First-principles data

crystal  space group  method  other spins edge below the valence band top [eV]  other spins edge above the conduction band bottom [eV]
Cs2Zn3PuF12  C2/m  r²SCAN+U  0.00  0.98
Ba₃FeF₉  #62  r²SCAN+U  0.06  3.39
VO2  Pnma  r²SCAN+U  2.40  0.90
CoSi(BO₃)₂  #148  r²SCAN+U  0.18  2.26
Ca₂AlF₈  #12  r²SCAN  0.05  7.99
Li₄Mn₃Cr(PO₄)₄  #6  r²SCAN+U  1.71  0.66
LiVO(PO₄)·2H₂O  #64  r²SCAN+U  1.53  0.73
Sr₃NiInO₆  #14  r²SCAN+U  0.69  1.56
Na₃VCl₆  #5  r²SCAN+U+rVV10  0.94  1.23
Y₂MgMnO₆  #14  r²SCAN+U  0.02  0.68
Fe₅Cr(PO₄)₆  #146  r²SCAN+U  0.59  0.12
CsLiPuBr₅  #15  r²SCAN+U  1.05  1.70
MnFe₃(PO₄)₄  #31  r²SCAN+U  0.16  0.69
K₃NpTi₂O₈  #164  r²SCAN+U  1.04  0.71
C₆H₈GdNO₉S  #2  r²SCAN+rVV10  0.01  0.01
CsK₂NpCl₆  #14  r²SCAN+U  2.35  0.64
MgMn₅O₈  #119  r²SCAN+U  0.24  0.02
CsPa₂Br₈  #2  r²SCAN+rVV10  2.42  0.76
Ba₃CaIrO₆  #167  r²SCAN  0.15  2.33
Na₅Cr(PO₄)₂F₂  #147  r²SCAN+U  0.65  0.74
AmB₄O₇  #31  r²SCAN  5.02  0.91
Na2NiCrF7  Imma  r²SCAN+U  0.13  0.91
GdYCr2O8  I-4m2  r²SCAN+U  2.19  0.81
Tl₂HgNpI₆  #146  r²SCAN+U  0.03  1.00